Calculated properties

formula  case  theory  remark  result
clean tungsten (110) surface  reaction HfCp2Me2 → Hf(C5H5)2Me* + Me* (HfCp2Me2 = bis(cyclopentadienyl)dimethylhafnium) at a full inhibitor layer of trimethoxy(propyl)silane (bound by Si(nPr)(OMe)3 → SiC5H13O2* + CH2O* + ½ H2; 2.0 per nm²), lateral cell area 1.48 nm², under 10 Pa of gas  transition-state theory on optB88-vdW//r²SCAN+rVV10  not checked against measurements; a product has no bond to the surface, and might desorb; an unconfirmed saddle; the inhibitors move aside, over an unknown barrier; with estimated vibrations  log k_b (base 10, backward reaction, s⁻¹) at 250 °C 3.2
NH-terminated TiN(111) (a full NH monolayer on the sites of the next N layer)  reaction N-H* + MoO2Cl2 → N-MoOCl2(OH)*, lateral cell area 0.93 nm², under 10 Pa of gas  transition-state theory on optB88-vdW//r²SCAN+rVV10  r2SCAN+rVV10 missed its lab check on sticking probabilities  log k_b (base 10, backward reaction, s⁻¹) at 250 °C 4.6
clean ruthenium (0001) surface  reaction HfI4 → HfI3* + I* at a full inhibitor layer of butanal (bound by butanal → C4H7O* + ½ H2; 3.8 per nm²), less one molecule per cell,, lateral cell area 1.57 nm², under 10 Pa of gas  transition-state theory on optB88-vdW//r²SCAN+rVV10  not checked against measurements; from a constrained structure, not a true saddle; the inhibitors move aside, over an unknown barrier; with estimated vibrations  log k_b (base 10, backward reaction, s⁻¹) at 250 °C 9.9; log10 of the fraction of impinging molecules that react at 250 °C 0.0